First-principles data

Formula & Symmetry & Case & Method & Remark & A$_{iso}$(⁵¹V) [MHz] & Dipolar ⁵¹V hyperfine coupling T (A∥ = a$_{iso}$ + 2T) [MHz] \\
\hline
4H-SiC & P63mc & vanadium (V, which isn't a vacancy) on Si's site next to interstitial F, 4H polytype, charge -1, spin 1/2, on the hexagonal site of Si, about Cs symmetry, nucleus: V with 1 F at 1.89 Å and 4 C at 1.99 to 2.03 Å, part of the defect and with the most spin & PBEsol on HSE06 geometries & transition-metal guests' couplings missed their lab check; a mean over unlike nuclei or directions; the orbital term is left out, and may be large & -65.5 & -74.5 \\